First-principles data

[r2SCAN meta-GGA] AlCd2AgTe4 in Amm2, #38, Fe_Cd defect (site 2 of 2), doped with 25% iron: net spin moment of the cell = 4 μB, largest spin moment on one atom = 3.389 μB
[HSE03] Cr2FeO4 in Fd-3m, #227, V_Fe[0] defect, 28 atoms per supercell: net spin moment of the cell = 10 μB, largest spin moment on one atom = 3.831 μB
[GGA-PBE] Al5ScN6 in R3, #146, V_N[0] defect (site 2 of 4), 24 atoms per supercell: net spin moment of the cell = 0.920 μB, largest spin moment on one atom = 0.150 μB
[GGA-PBEsol] LuScSi2O7 in C2, P substituting for O (site 3 of 4), 1 in 21: net spin moment of the cell = 1 μB, largest spin moment on one atom = 0.296 μB
[PBE+D3] CuAu-ordered InAlAs2 in P-4m2, neutral As vacancy, under +2% of biaxial strain in the (001) plane, 32-atom cell (remark: doubtful): net spin moment of the cell = 0.001 μB, largest spin moment on one atom = 0.000 μB
[LDA+U] ordered Li2Ge0.5Si0.5S3 in Cm, #8, Mg_Li defect (site 2 of 2), 1 out of 12: net spin moment of the cell = 0.994 μB, largest spin moment on one atom = 0.203 μB
[HSE06 hybrid DFT] VHf5C2N4 in Cm, #8, Ta_Hf defect (site 3 of 5), 1 out of 15: net spin moment of the cell = 3.833 μB, largest spin moment on one atom = 1.663 μB
[r2SCAN meta-GGA] ordered In0.5Al0.5Sb in R3m, #160, V_Al[0] defect, 28 atoms per supercell (remark: doubtful: the moment doesn't fit the electron count, so bands are partly filled on this k-mesh): net spin moment of the cell = 1.495 μB, largest spin moment on one atom = 0.111 μB